Computed values

CdF₂(110) slab (P4₂/mnm), 7.2 Å thick layer by WC => electron affinity (EA) 5.5 eV; vs expt.: CdF2 (fluorite, Fm-3m): electron affinity = 4 eV (single crystal, photoemission yield)
Mg₂Pb₅S₅Se₂ (Cm), neutral V_{Se} (next to 6 Mg), 42-atom supercell, referenced to the pure elements by r2SCAN meta-GGA (remark: doubtful) => E_f 3.4 eV
Ni₄AuAl₃ (P4/mmm), Pb_{Al} (site 1 of 3), substituted fraction x = 1/12 by r²SCAN+SOC => density of electronic states g(E) within roughly 0.4 eV on either side of the Fermi level 0.479 states/eV per atom
epsilon-InSe, Na_{Se} (site 2 of 2), substituted fraction x = 1/16 by MACE-MPA-0+D3(BJ) (machine-learned potential) => substitution energy E_sub 0.9 eV